Simulation summary

crystal  system  theory  remark  initial-state oxygen 1s core-electron binding energy minus its mean value in the film without defects [eV]  initial-state O 1s core-level binding energy shift relative to the same atom in the defect-free structure [eV]
amorphous oxide with a metal composition of In:Ga:Zn = 1:2:1  O atom (bonded to 1 In and 2 Ga; 2.96 Å from the defect) at an O vacancy holding one H (charge +1; as H on metal; the missing O was bonded to 1 In and 2 Ga; nearest metals Ga at 1.7 Å, In at 2.7 Å, Ga at 2.9 Å, Ga at 3.0 Å and Zn at 3.1 Å)  DFT-r2SCAN  not checked against measurements; a learned potential made the glass; without the cell's charged background, about 0.2 eV higher per unit of positive charge; with the core hole its sign may differ  -0.17  -0.01